RbI (Pm-3m), on the lattice of KI; LDA; average high-frequency dielectric constant 3.770; direction-averaged n(0) 1.942; optical anisotropy Δn (n<sub>e</sub> − n<sub>o</sub>) 0.000; vs lab value: unstrained RbI (Fm-3m): refractive index 1.615 (at 2000 nm); unstrained RbI (NaCl structure, Fm-3m): electronic permittivity 2.63 (square of refractive index)
TiO2-II (Pbcn), +3% biaxial strain in the (010) plane; GGA-PBE; average high-frequency dielectric constant 7.777; direction-averaged n(0) 2.789; vs lab value: unstrained TiO2 (anatase, I41/amd): refractive index 2.5 (rounded value); unstrained TiO2 (rutile, P42/mnm): electronic permittivity 7.33 (low temperature)
monoclinic ScAlN<sub>2</sub> (C2/m, No. 12); GGA-PBEsol (remark: doubtful); average high-frequency dielectric constant 8.239; direction-averaged n(0) 2.870
tetragonal Pb<sub>2</sub>AlNbO<sub>6</sub> (P4/mmm, No. 123), (001) biaxial strain, ε = +2%; LDA (remark: doubtful); average high-frequency dielectric constant 7.219
monoclinic CSi<sub>3</sub>O<sub>8</sub> (C2/m, No. 12); LDA; average high-frequency dielectric constant 4.209; direction-averaged n(0) 2.052
zinc-blende CdS (F-43m, No. 216); GGA-PBEsol (remark: doubtful); average high-frequency dielectric constant 6.524; direction-averaged n(0) 2.554; vs lab value: electronic permittivity 5.27 (zincblende), refractive index 2.5 (hawleyite, at 589 nm)
rhombohedral LiBiO<sub>3</sub> (R-3c, No. 167); GGA-PBEsol (remark: doubtful); average high-frequency dielectric constant 6.870; direction-averaged n(0) 2.621
cubic Ag<sub>2</sub>SeBr<sub>6</sub> (Fm-3m, No. 225); GGA-PBE (remark: doubtful); average high-frequency dielectric constant 6.449; direction-averaged n(0) 2.539